First-principles data

According to ωB97X-D3(BJ), gaseous As(OEt)3 (name: triethoxyarsine) has a shortest As-O distance (center to ligand) of 1.754 Å, a longest As-O distance (center to ligand) of 1.786 Å, a smallest O-As-O angle of 94 degrees and a largest O-As-O angle of 101 degrees.